First-principles data

When PbSc2S4 [Pnma] is calculated with DFT-r2SCAN, the density ρ is 4.65 g/cm³, the decomposition energy (negative if stable) is -5 meV atom⁻¹ and the atomization energy per atom is 5.01 eV per atom. In experiments on PbSc2S4 (orthorhombic), the density is 4.711 g/cm³ (X-ray density).